DFT results

HISS run on TaPd2P2 (P-3m1) finished: electronic density of states near the Fermi level (within about 0.2 eV) = 0.314 states/eV per atom
PBEsol run on ZrRhAg2 (#139) finished: elastic stiffness c13 = 112.2 GPa, elastic stiffness c33 = 217.9 GPa, elastic stiffness c44 = 78.41 GPa, orientationally averaged unscreened plasma frequency = 4.393 eV, Drude plasma frequency for light polarized in the basal plane = 4.918 eV, Drude plasma frequency for light polarized along c = 3.086 eV
optB86b-vdW run on Hf2VIn (#123) finished: electronic density of states near the Fermi level (within about 0.2 eV) = 1.058 states/eV per atom, average electron speed at the Fermi level = 2.867 10⁵ m/s
PBEsol run on SrZn2Al2 (I4/mmm), on the lattice of LaZn2Al2 finished: resistivity ρ at 300 K = 9 μΩ-cm